Calculated properties

Task: estimate the optB88-vdW//rev-vdW-DF2 result for the reaction of adsorbed RhCl(PF₃)₂ with adsorbed H to form adsorbed Rh(PF₃)₂ and HCl on silicon-terminated RhSi(011) (MnP-type structure with b < a < c) (remark: the same calculation in rev-vdW-DF2 missed its lab check).
Answer: Ea relative to separately adsorbed reactants 1.38 eV